Task: estimate the r2SCAN+U result for RbFeMo2O8 in P-3.
Answer: mean spins with what they induce (Fe) 5 μB

Q: What does r2SCAN meta-GGA give for B2 NiAl in Pm-3m?
A: The colour CIELAB (L*) is 66, the colour CIELAB (a*) is 1, the colour CIELAB (b*) is -17 and the colour CIELAB (C*) is 17.

Task: estimate the r2SCAN meta-GGA result for Hf4CuAlN2 in P-6m2.
Answer: absorption of a small sphere in water (400 to 700 nm) 15 μm²/μm³ and absorption of a small sphere in water (700 to 1350 nm) 4.4 μm²/μm³

Task: estimate the r2SCAN meta-GGA result for Hf2ON2 in P1.
Answer: mean Bader basin volume (Hf) 10.7 Å³, mean Bader basin volume (O) 13.0 Å³ and mean Bader basin volume (N) 14.5 Å³

Task: estimate the r2SCAN meta-GGA result for NaAg4F5 in I4/m.
Answer: field gradient Vzz (Na) 0.71 ×10²¹ V/m², field gradient's asymmetry (Na) 0.00, quadrupole coupling size (Na) 1.78 MHz, highest NQR line (Na) 0.888 MHz, field gradient Vzz (Ag) -5.50 ×10²¹ V/m² and field gradient's asymmetry (Ag) 0.39

Task: estimate the r2SCAN+rVV10 result for RhSnS4 in C2/m.
Answer: resistivity times mean free path along worst axis 56.3 ×10⁻¹⁶ Ω m²

Q: What does r2SCAN meta-GGA give for YCo3 in Cmcm?
A: The electrons per atom (filled shells, Y 4d) is 2.4, the band centre from the Fermi level (filled shells, Y 4d) is -2.53 eV, the electrons per atom (filled shells, Co 3d) is 7.8 and the band centre from the Fermi level (filled shells, Co 3d) is -2.56 eV.

Q: What does r2SCAN meta-GGA give for Cr23C6 in Fm-3m?
A: The magnetisation is 0.064 T and the spin polarisation at Fermi level is 7 %.

Task: estimate the r2SCAN meta-GGA result for NaLiPd2F6 in R3.
Answer: net magnetic moment 0.00 μB per atom

Q: What does r2SCAN meta-GGA give for Pd7Zn3 in C2/m?
A: The plasma frequency is 3.97 eV, the rms Fermi velocity is 4.69 ×10⁵ m/s, the resistivity times mean free path is 16.6 ×10⁻¹⁶ Ω m², the lowest plasma frequency is 3.38 eV, the highest plasma frequency is 4.41 eV and the resistivity times mean free path along best axis is 13.6 ×10⁻¹⁶ Ω m².

Task: estimate the r2SCAN+rVV10 result for Sr3Pd4Bi2 in C2/m.
Answer: plasma frequency 2.95 eV, rms Fermi velocity 6.56 ×10⁵ m/s, resistivity times mean free path 38.7 ×10⁻¹⁶ Ω m², lowest plasma frequency 0.40 eV, highest plasma frequency 4.45 eV and resistivity times mean free path along best axis 18.1 ×10⁻¹⁶ Ω m²

Q: What does r2SCAN meta-GGA give for CaAlAsO in P63mc?
A: The elastic constant (C11) is 148 GPa, the elastic constant (C12) is 48.4 GPa, the elastic constant (C13) is 40.9 GPa, the elastic constant (C33) is 116 GPa and the elastic constant (C44) is 43.7 GPa.

Task: estimate the r2SCAN meta-GGA result for Au3InSb in Cmcm.
Answer: mean Bader charge (Au) -0.47 e, mean Bader charge (In) 0.84 e and mean Bader charge (Sb) 0.56 e

Task: estimate the r2SCAN meta-GGA result for LiCuO2 in C2/m.
Answer: elastic constant (C46) 4.3 GPa

Task: estimate the r2SCAN+rVV10 result for YBi3 in Pmm2.
Answer: absorption of a small sphere in water (400 to 700 nm) 12 μm²/μm³ and absorption of a small sphere in water (700 to 1350 nm) 3.3 μm²/μm³

Q: What does r2SCAN + SOC give for KPbAs in P63mc?
A: The valence spin splitting is 130 meV, the conduction spin splitting is 280 meV and the conduction spin splitting coefficient α is 2.3 eV Å.